Calculated properties

La2OSeF2 (R-3m)
functional: SevenNet-l3i5 (machine-learned potential)
bulk modulus B0: 89 GPa

SbP3O4F4 (P1)
functional: rVV10
bulk modulus B0: 18 GPa